DFT results

We ran DFT (r2SCAN) on cesium barium phosphide (CsBaP) (space group F4̄3m, cubic) (remark: doubtful: two programs disagree under PBEsol) and found that its refractive index at 193 nm is 0.963 and its extinction coefficient at 193 nm is 1.543.

We ran SG4 on barium lanthanum palladium phosphide (BaLaPd₂P₂) (space group P3̄m1, trigonal) ((0001)-plane biaxial strain: -3.6%) and found that its density of states within about 0.2 eV of the Fermi level is 0.305 states/eV per atom, its energy relative to the unstrained cell is 42.04 meV/atom and its mean in-plane stress, positive in tension is -8.732 GPa.

We ran PET-OMat-S (machine-learned potential) on intermetallic Rh₇Cd (space group Fm3̄m, cubic) and found that its volume is 14.7 Å³ per atom.

When ZrPtS3Se (space group Cm) is calculated with rev-vdW-DF2, the hole mass (harmonic mean over directions) is 0.685 m_e.

We ran DFT (PBEsol) on KH₂PO₃Se (space group Cm, monoclinic) and found that its lowest optical phonon at the zone centre (negative if imaginary) is 78.48 cm⁻¹, its mean electronic relative permittivity is 3.009 and its long-wavelength refractive index (mean over directions) is 1.735.

When C15 Au₂Pb ((001)-plane biaxial strain: -0.5%) is calculated with DFT (r2SCAN), the lowest optical phonon at the zone centre (negative if imaginary) is -26.05 cm⁻¹.

When magnesium tin chloride (MgSnCl₆) (space group P312, trigonal) is calculated with PBE0, the calculated band gap is 3.94 eV.

We ran DFT (r2SCAN) on intermetallic BaAuAg (space group C2/m, monoclinic) and found that its density of states within about 0.2 eV of the Fermi level is 0.372 states/eV per atom.

We ran DFT (r2SCAN) on lead germanide (PbGe₃) (space group P4̄m2, tetragonal) ((110)-plane biaxial strain: -0.5%) and found that its density of states within about 0.2 eV of the Fermi level is 0.076 states/eV per atom, its energy relative to the unstrained cell is 0.493 meV/atom and its mean in-plane stress, positive in tension is -0.461 GPa.

We ran DFT (r2SCAN) on intermetallic Pt₇Ni₅ (space group Pmm2, orthorhombic) ((010)-plane biaxial strain: -1%) (remark: doubtful) and found that its energy relative to the unstrained cell is 3.437 meV/atom and its mean in-plane stress, positive in tension is -3.876 GPa.

When tetragonal TiRh ((001)-plane biaxial strain: +1%) is calculated with HSEsol, the density of states within about 0.2 eV of the Fermi level is 0.780 states/eV per atom and the mean Fermi velocity is 5.320 10⁵ m/s.

We ran PET-MAD-S 1.6 (machine-learned potential) on tantalum niobium nitride (TaNb₂N₃) (space group R32, rhombohedral) and found that its volume is 10.9 Å³ per atom.